r2SCAN run on PbCoO6At (P312), (11-20) surface, slab thickness = 5.2 Å finished: valence band maximum below the vacuum level = 5.87 eV
r2SCAN run on BaCu2Te2 (Pnma), (010) surface, 4.4 Å film finished: EA = 2.47 eV
HSE06 run on Al2Pt3Sc (P6_3/mmc), (10-10) surface, slab thickness = 11.1 Å finished: work function = 4.37 eV
OFR2 run on MoSiC2 (P1), neutral Si-on-Mo antisite (site 1 of 3), 24-atom cell finished: density of states N(E) averaged over approximately EF ± 0.4 eV = 0.328 states/eV per atom
MS-B86bl run on AlTa2C (R3m), (11-20) surface, slab thickness = 9.2 Å finished: density of states N(E) averaged over approximately EF ± 0.2 eV = 0.464 states/eV per atom
HSE06 run on ZnAu2Pd2 (Fmmm) finished: atomic volume = 15.7 Å³ per atom
PBEsol+DMFT run on FeLaCN (P4/nmm), (100) surface, slab thickness = 5.4 Å finished: maximum PM-phase persistent d-shell moment = 1.709 Bohr magnetons, largest unscreened (instantaneous) d-shell local moment = 2.284 Bohr magnetons, quasiparticle mass enhancement = 3.005
r2SCAN run on Cr4CoGaS8 (F-43m), Bi substituting for S (next to 1 Co and 3 Cr), 1 in 32 finished: net spin magnetic moment per cell = 57 Bohr magnetons, largest on-site spin moment = 3.091 Bohr magnetons
PBEsol run on Ni2CoMo (I4/mmm), (100) surface, slab thickness = 8.7 Å finished: surface energy = 3.11 J/m^2
r2SCAN run on GaPtMo6 (Pm-3) finished: calculated E_gap = 0.00 eV
HISS+SOC run on BaSrF2 (R-3m), (11-20) surface, 8.8 Å film finished: calculated E_gap = 0.00 eV
PET-OMat-S (machine-learned potential) run on Ga3IrLa (I4mm), (100) surface, slab thickness = 4.3 Å finished: surface energy = 0.96 J/m^2